Computed values

AlCl adsorbed on the Ir(111) surface
functional: rev-vdW-DF2
vibrational zero-point energy change accompanying adsorption: 0.05 eV
q$_{Bader}$(ads): 1.27 e
work function change upon adsorption at one adsorbate per 1.03 nm²: 0.18 eV
highest harmonic wavenumber of the adsorbate: 587 cm-1